Simulation summary

| Compound | System | Method | Remark | log10 of the site-normalized net reaction rate in s⁻¹ at 150 °C, with competing channels neglected | log10 of the site-normalized net reaction rate in s⁻¹ at 250 °C, with competing channels neglected | log10 of the site-normalized net reaction rate in s⁻¹ at 350 °C, with competing channels neglected |
|---|---|---|---|---|---|---|
| amorphous SiO2 surface bearing 4.1 OH groups per nm² | reaction O-H* + Mo(cht)(CO)3 → O-Mo(CO)3(cht·H)* (Mo(cht)(CO)3 = tricarbonyl(cycloheptatriene)molybdenum) at a full inhibitor layer of (dimethylamino)trimethylsilane (bound by SiMe3(NMe2) + H* → SiC3H9* + C2H7N; 2.8 per nm²), 1.45 nm² periodic slab, gas held at 10 Pa | transition-state theory on optB88-vdW//r2SCAN+rVV10 | not checked against measurements; an upper limit; from a constrained structure, not a true saddle; one patch of a glass that a learned potential made; the final products' energy is unknown; the slab has a lower form; the true top may be higher; with estimated vibrations | -19.3 | -15.9 | -13.6 |